First-principles data

compound & space group & case & functional & remark & result & expt. \\
\hline
rhombohedral HfKS$_{2}$ & R$\bar{3}$m, rhombohedral & - & GGA-PBEsol & - & C13 38.91 GPa; C33 111.0 GPa; C44 43.73 GPa; Poisson's ratio (Voigt–Reuss–Hill average) 0.241; polycrystalline longitudinal sound velocity 4.640 km/s; v$_{t}$ (polycrystal) 2.712 km/s & - \\
UAsTe & P4/nmm & - & r²SCAN & - & C13 48.07 GPa; C33 89.00 GPa; C44 43.00 GPa; highest spin magnetic moment among all atomic sites 2.418 μ_B; Poisson's ratio (Voigt–Reuss–Hill average) 0.259; polycrystalline longitudinal sound velocity 3.606 km/s & UAsTe (I4/mmm): ordered moment = 1.29 μB (for U, neutron diffraction) \\
tetragonal AlZnZr$_{2}$ & P4/mmm, tetragonal & - & LDA & - & C13 99.38 GPa; C33 169.4 GPa; C44 99.29 GPa; Poisson's ratio (Voigt–Reuss–Hill average) 0.319; polycrystalline longitudinal sound velocity 5.383 km/s; v$_{t}$ (polycrystal) 2.775 km/s & - \\
tetragonal AgCo$_{2}$Ru$_{2}$ & I4mm, tetragonal & - & GGA-PBEsol & - & C13 174.9 GPa; C33 309.4 GPa; C44 121.2 GPa; highest spin magnetic moment among all atomic sites 0.779 μ_B; Poisson's ratio (Voigt–Reuss–Hill average) 0.295; polycrystalline longitudinal sound velocity 5.773 km/s & - \\
trigonal GaIrCr & P3m1, trigonal & - & GGA-PBEsol & doubtful & C13 130.9 GPa; C33 353.8 GPa; C44 52.05 GPa; highest spin magnetic moment among all atomic sites 2.216 μ_B; Poisson's ratio (Voigt–Reuss–Hill average) 0.357; polycrystalline longitudinal sound velocity 4.764 km/s & - \\
tetragonal Al$_{3}$MgEu & I$\bar{4}$m2, tetragonal & - & GGA-PBEsol & - & C13 33.19 GPa; C33 118.0 GPa; C44 47.10 GPa; highest spin magnetic moment among all atomic sites 6.806 μ_B; Poisson's ratio (Voigt–Reuss–Hill average) 0.213; polycrystalline longitudinal sound velocity 5.244 km/s & - \\
tetragonal CuCrTa$_{2}$ & P4/mmm, tetragonal & - & HISS & - & C13 154.8 GPa; C33 298.4 GPa; C44 42.56 GPa; Poisson's ratio (Voigt–Reuss–Hill average) 0.380; polycrystalline longitudinal sound velocity 4.651 km/s; v$_{t}$ (polycrystal) 2.043 km/s & - \\
WMoRu2 & P4/mmm & - & GGA-PBEsol & - & C13 249.7 GPa; C33 460.6 GPa; C44 161.2 GPa; Poisson's ratio (Voigt–Reuss–Hill average) 0.312; polycrystalline longitudinal sound velocity 6.025 km/s; v$_{t}$ (polycrystal) 3.151 km/s & - \\
rhombohedral In$_{4}$AgI$_{5}$ & R$\bar{3}$m, rhombohedral & - & GGA-PBEsol & - & C13 19.86 GPa; C33 28.93 GPa; C44 13.99 GPa; Poisson's ratio (Voigt–Reuss–Hill average) 0.383; polycrystalline longitudinal sound velocity 2.311 km/s; v$_{t}$ (polycrystal) 1.006 km/s & - \\
MgLa2SiS6 & R-3 & - & GAM & - & C13 29.88 GPa; C33 95.56 GPa; C44 11.35 GPa; Poisson's ratio (Voigt–Reuss–Hill average) 0.363; polycrystalline longitudinal sound velocity 4.404 km/s; v$_{t}$ (polycrystal) 2.043 km/s & - \\
Tl2LiMnH6 & P-3m1 & - & LDA & - & C13 14.95 GPa; C33 71.88 GPa; C44 8.57 GPa; highest spin magnetic moment among all atomic sites 1.576 μ_B; magnetocrystalline anisotropy K per atom (K > 0 for an easy axis) -0.007 meV atom⁻¹; K$_{MCA}$ (> 0 for an easy axis) -0.110 MJ/m³ & - \\
tetragonal CuRu$_{2}$Hf & P4/mmm, tetragonal & - & r²SCAN & - & C13 193.5 GPa; C33 274.7 GPa; C44 131.3 GPa; Poisson's ratio (Voigt–Reuss–Hill average) 0.322; polycrystalline longitudinal sound velocity 5.180 km/s; v$_{t}$ (polycrystal) 2.653 km/s & - \\
rhombohedral GaTi$_{2}$C & R3m, rhombohedral & - & HSE & - & C13 60.78 GPa; C33 307.0 GPa; C44 105.9 GPa; Poisson's ratio (Voigt–Reuss–Hill average) 0.186; polycrystalline longitudinal sound velocity 7.621 km/s; v$_{t}$ (polycrystal) 4.732 km/s & - \\
TiTaNiGa5 & P4/mmm & - & r²SCAN & - & C13 74.36 GPa; C33 231.9 GPa; C44 71.19 GPa; highest spin magnetic moment among all atomic sites 0.657 μ_B; Poisson's ratio (Voigt–Reuss–Hill average) 0.263; polycrystalline longitudinal sound velocity 5.178 km/s & - \\
hexagonal VC & P$\bar{6}$m2, hexagonal & - & HSE & - & C13 146.9 GPa; C33 805.7 GPa; C44 137.9 GPa; highest spin magnetic moment among all atomic sites 0.766 μ_B; Poisson's ratio (Voigt–Reuss–Hill average) 0.252; polycrystalline longitudinal sound velocity 9.747 km/s & VC (cubic, Fm-3m): Poisson's ratio = 0.22 \\
CdPbSSe & R3m & - & GGA-PBEsol & - & C13 52.31 GPa; C33 92.99 GPa; C44 31.09 GPa; Poisson's ratio (Voigt–Reuss–Hill average) 0.328; polycrystalline longitudinal sound velocity 3.679 km/s; v$_{t}$ (polycrystal) 1.860 km/s & - \\
tetragonal IrCoFe$_{6}$Ti$_{8}$ & I4/mmm, tetragonal & - & r²SCAN & doubtful & C13 67.18 GPa; C33 291.2 GPa; C44 81.75 GPa; highest spin magnetic moment among all atomic sites 1.416 μ_B; Poisson's ratio (Voigt–Reuss–Hill average) 0.229; polycrystalline longitudinal sound velocity 5.779 km/s & - \\
tetragonal GaCo$_{7}$ & I4/mmm, tetragonal & - & GGA-PBEsol & - & C13 196.6 GPa; C33 299.3 GPa; C44 129.3 GPa; highest spin magnetic moment among all atomic sites 1.560 μ_B; Poisson's ratio (Voigt–Reuss–Hill average) 0.325; polycrystalline longitudinal sound velocity 6.135 km/s & - \\
tetragonal AgCu$_{2}$Au & P4/mmm, tetragonal & - & GGA-PBEsol & - & C13 145.7 GPa; C33 168.2 GPa; C44 76.76 GPa; Poisson's ratio (Voigt–Reuss–Hill average) 0.376; polycrystalline longitudinal sound velocity 4.080 km/s; v$_{t}$ (polycrystal) 1.817 km/s & - \\
trigonal MgCaSrH$_{6}$ & P3m1, trigonal & - & r²SCAN & - & C13 27.85 GPa; C33 97.00 GPa; C44 40.81 GPa; Poisson's ratio (Voigt–Reuss–Hill average) 0.187; polycrystalline longitudinal sound velocity 6.277 km/s; v$_{t}$ (polycrystal) 3.894 km/s & - \\
tetragonal Pd$_{6}$PtCr & P4/mmm, tetragonal & - & r²SCAN & - & C13 158.8 GPa; C33 228.2 GPa; C44 76.52 GPa; highest spin magnetic moment among all atomic sites 3.443 μ_B; Poisson's ratio (Voigt–Reuss–Hill average) 0.361; polycrystalline longitudinal sound velocity 4.589 km/s & - \\
rhombohedral Ca$_{3}$SeO$_{6}$ & R$\bar{3}$, rhombohedral & - & GGA-PBEsol & - & C13 63.74 GPa; C33 211.9 GPa; C44 49.73 GPa; Poisson's ratio (Voigt–Reuss–Hill average) 0.295; polycrystalline longitudinal sound velocity 6.971 km/s; v$_{t}$ (polycrystal) 3.757 km/s & - \\
tetragonal PtRh$_{6}$Cr & P4/mmm, tetragonal & - & GGA-PBEsol & - & C13 195.3 GPa; C33 444.0 GPa; C44 194.0 GPa; highest spin magnetic moment among all atomic sites 1.198 μ_B; Poisson's ratio (Voigt–Reuss–Hill average) 0.257; polycrystalline longitudinal sound velocity 6.130 km/s & - \\
rhombohedral LaKS$_{2}$ & R$\bar{3}$m, rhombohedral & - & GGA-PBEsol & - & C13 23.24 GPa; C33 55.94 GPa; C44 22.05 GPa; Poisson's ratio (Voigt–Reuss–Hill average) 0.253; polycrystalline longitudinal sound velocity 4.493 km/s; v$_{t}$ (polycrystal) 2.583 km/s & - \\
tetragonal In$_{3}$Ir$_{4}$Fe & P4/mmm, tetragonal & keeping the FeIr$_{4}$Al$_{3}$ lattice & GGA-PBEsol & - & C13 435.7 GPa; C33 476.4 GPa; C44 209.8 GPa; highest spin magnetic moment among all atomic sites 2.938 μ_B; Poisson's ratio (Voigt–Reuss–Hill average) 0.414; polycrystalline longitudinal sound velocity 5.526 km/s & - \\
tetragonal TaPbNO$_{2}$ & P4/mmm, tetragonal & - & r²SCAN & - & C13 121.0 GPa; C33 406.1 GPa; C44 106.1 GPa; Poisson's ratio (Voigt–Reuss–Hill average) 0.269; polycrystalline longitudinal sound velocity 5.904 km/s; v$_{t}$ (polycrystal) 3.320 km/s & - \\
tetragonal TaSrNO$_{2}$ & P4mm, tetragonal & - & HISS+SOC & - & C13 109.6 GPa; C33 135.2 GPa; C44 106.0 GPa; Poisson's ratio (Voigt–Reuss–Hill average) 0.243; polycrystalline longitudinal sound velocity 5.959 km/s; v$_{t}$ (polycrystal) 3.472 km/s & - \\
trigonal CdCa$_{2}$O$_{3}$ & P$\bar{3}$m1, trigonal & - & GGA-PBEsol & - & C13 79.32 GPa; C33 201.9 GPa; C44 58.30 GPa; Poisson's ratio (Voigt–Reuss–Hill average) 0.283; polycrystalline longitudinal sound velocity 6.465 km/s; v$_{t}$ (polycrystal) 3.557 km/s & - \\
wurtsalt ZrZnN$_{2}$ & - & - & HSE & - & C13 91.76 GPa; C33 368.1 GPa; C44 57.38 GPa; Poisson's ratio (Voigt–Reuss–Hill average) 0.296; polycrystalline longitudinal sound velocity 7.122 km/s; v$_{t}$ (polycrystal) 3.831 km/s & - \\
D022 Al$_{3}$Zr & - & - & GGA-PBEsol & - & C13 48.16 GPa; C33 210.2 GPa; C44 93.63 GPa; Poisson's ratio (Voigt–Reuss–Hill average) 0.182; polycrystalline longitudinal sound velocity 7.368 km/s; v$_{t}$ (polycrystal) 4.592 km/s & - \\
rhombohedral Lu$_{6}$TeO$_{12}$ & R$\bar{3}$, rhombohedral & - & GGA-PBEsol & - & C13 99.83 GPa; C33 274.1 GPa; C44 83.92 GPa; Poisson's ratio (Voigt–Reuss–Hill average) 0.295; polycrystalline longitudinal sound velocity 5.288 km/s; v$_{t}$ (polycrystal) 2.853 km/s & - \\
trigonal In$_{5}$AlP$_{6}$ & P31m, trigonal & - & GGA-PBEsol & - & C13 38.10 GPa; C33 137.7 GPa; C44 27.79 GPa; Poisson's ratio (Voigt–Reuss–Hill average) 0.292; empirically predicted hardness H$_{V}$ 5.080 GPa; polycrystalline longitudinal sound velocity 5.072 km/s & - \\